First-principles data

At the rVV10 level, a two-dimensional crystal of ZrGeSeTe3 in Cmc21 (1L) shows an ionization potential of 5.01 eV.